According to PET-OMat-S (machine-learned potential), Hf3W (Immm) has a B$_0$ of 112 GPa. At the rVV10 level, MgMnSi (P4/nmm) (+1.2% uniaxial strain along [001]) shows a density of states N(E) averaged over approximately E$_F$ ± 0.2 eV of 0.547 states/eV per atom, a spin polarization near the Fermi level of -5.31 %, a maximum site-projected spin moment of 1.858 μ_B, a magneto-crystalline anisotropy energy per atom (positive values indicate an easy axis) of 0.078 meV atom⁻¹, a K$_u$ of 0.801 MJ/m³ and an orbital moment m$_{orb}$ of the most strongly magnetic element of 0.031 μ_B. According to PET-OMAD-S (machine-learned potential), ZnSiN$_2$ (R$\bar{3}$m, #166) has a volume per atom of 12.5 Å^3/atom. According to OFR2, NaH$_3$NBr (P2$_1$, #4) has a CBM effective mass of 0.43 mₑ. According to r²SCAN, InGa2NAsP (Cm) has a calculated band gap of 0.00 eV. According to WC, SnPtO4 (P2/m) has a formation energy from the elements of -1.10 eV atom⁻¹. According to PBEsol, Ta$_7$V (Pmmm, #47) ((100)-plane biaxial strain: -1.6%) has a calculated band gap of 0.00 eV. At the PBEsol level, Sc$_4$O (Cmce, #64) shows a formation energy from the elements of -1.22 eV atom⁻¹. At the vdW-DF level, AlBiS (Cmc2$_1$, #36) ((001)-plane biaxial strain: -2%) shows a volume per atom of 28.7 Å^3/atom. According to r²SCAN, Cd$_4$AgAl$_3$ (P4/mmm, #123) has a density of 6.896 g cm⁻³, a nearest-neighbor distance averaged over all atoms of 2.983 angstrom, an a of 2.983 angstrom, a unit cell dimension c of 17.28 angstrom and an avg. NN distance at the Cd site (12 neighbors) of 3.007 angstrom. According to PBEsol, Ni$_2$SnSb (Amm2, #38) has a formation energy from the elements of -0.22 eV atom⁻¹. At the PBEsol level, Au$_4$Ag$_5$ (I4/mmm, #139) shows a formation energy from the elements of -0.05 eV atom⁻¹. According to HSE06, TaV5Nb (P-1) (at 10 GPa) has a density of states N(E) averaged over approximately E$_F$ ± 0.4 eV of 1.101 states/eV per atom. According to rVV10, C$_5$H$_3$Cl$_2$N (Fmm2, #42) has a calculated band gap of 3.53 eV. According to AM05, KFeSe$_2$ (C2/c, #15) (+1.5% biaxial strain parallel to (001), zero out-of-plane strain) has a net spin moment of 0.00 μ_B/atom. According to HSE06, MnGeO2 (Cmc21) (-2% biaxial strain in the (010) plane) has a calculated smallest direct gap of 2.752 eV and a maximum site-projected spin moment of 4.460 μ_B. At the HSE06+D3 level, CH$_6$BF$_4$N$_3$ (R3m, #160) (under 3 GPa) shows a nearest-neighbor distance averaged over all atoms of 1.157 angstrom, a minimum first-shell distance around B of 1.382 angstrom and a longest B–X distance (X = first-shell neighbor) of 1.404 angstrom. According to PET-OMat-S (machine-learned potential), Hf$_2$Pt$_2$GaBi (Cm, #8) has a volume per atom of 21.5 Å^3/atom. At the r²SCAN level, ScBiO$_3$ (Cc, #9) (under 2.5 GPa) shows a calculated smallest direct gap of 3.168 eV. At the r2SCAN+D3(BJ) level, C$_8$H$_6$S$_2$ (P2$_1$/c, #14) (-0.75% axial strain in the [001] direction) (remark: doubtful) shows a reciprocal of the direction-averaged inverse hole effective mass of 4.215 mₑ. At the LDA level, Fe$_5$GaGe$_2$ (I4/mmm, #139) shows an orbital moment m$_{orb}$ of the most strongly magnetic element of 0.011 μ_B, a VRH Poisson's ratio of 0.289, a v$_L$ (polycrystal) of 6.605 km/s, a polycrystalline transverse sound velocity of 3.597 km/s and a Debye temperature from elastic wave velocities of 539.4 K. According to MACE-MPA-0 (machine-learned potential), MnNi$_5$Fe$_2$ (I4/mmm, #139) ((001)-plane biaxial strain: -3%) has a strain energy of 19.29 meV atom⁻¹ and a mean in-plane normal stress in the tension-positive convention of -9.451 GPa. At the r²SCAN level, Ag$_{10}$Au$_2$In$_3$Sn (Pmmm, #47) shows a density of 10.83 g cm⁻³, a nearest-neighbor distance averaged over all atoms of 2.917 angstrom, an a of 5.846 angstrom, a b-axis length of 5.865 angstrom, a unit cell dimension c of 8.654 angstrom and an avg. NN distance at the Sn site (12 neighbors) of 2.981 angstrom. At the LDA level, AgRu (P4/mmm, #123) (remark: doubtful: it includes the strain energy of another functional's geometry) shows a formation energy from the elements of 0.68 eV atom⁻¹.